First-principles data

According to PET-MAD-S 1.6 (machine-learned potential), tetragonal MoCaS₄ [#88] has a shear modulus (Hill average) of 16.12 GPa, a Young's modulus (Hill average) of 42.88 GPa, an elastic constant C11 of 69.99 GPa, an elastic constant C12 of 32.77 GPa, an elastic constant C13 of 30.73 GPa and an elastic constant C33 of 53.75 GPa.